Simulation summary

The C(O)–N(O) complex in alpha-aluminum(III) oxide [R-3c, rhombohedral] (charge +2, spin 1/2, about C1 symmetry, nucleus: Al with 5 O at 1.86 to 2.00 Å and 1 N at 1.96 Å, 2.86 Å from the atom with the most spin) was studied in DD-PBE0 on HSE06 geometries (remark: the isotropic part lacks core polarization), where its ²⁷Al Fermi contact coupling A_iso equals 28.3 MHz and its axial part b of the aluminum-27 hyperfine interaction (A∥ = A_iso + 2b) equals 2.33 MHz.

Within hybrid DFT (HSE06), the V(Al)–V(N) complex in wurtzite aluminium nitride [P63mc, hexagonal] (charge -1, spin 1/2, about Cs symmetry, nucleus: Al with 3 N at 1.82 to 1.84 Å, 3.37 Å from the atom with the most spin) (remark: the isotropic part lacks core polarization) is found to have a ²⁷Al Fermi contact coupling A_iso of 25.8 MHz and an axial part b of the aluminum-27 hyperfine interaction (A∥ = A_iso + 2b) of 10.2 MHz.